DFT results

α-AlF$_3$(01-12), six-coordinated site, reaction AlCl* + F* + SiCl4(g) → AlCl2* + SiFCl3(g) at a top Al atom (originally bonded to 6 F), 1.92 nm² cell by r²SCAN+rVV10 (remark: not checked against measurements; a state may be metastable) → ΔE$_{uptake}$ of the ligand 0.34 eV